Simulation summary

ωB97M-V/SMD//B3LYP-D4 with no outer waters run on aqueous [Al(C2O4)3]³⁻, octahedral, singlet, ligand bound by 6 carboxyl O; ligand, in any protonation state: oxalate finished: WBI of the Al–O bond to the ligand's carboxyl group = 0.38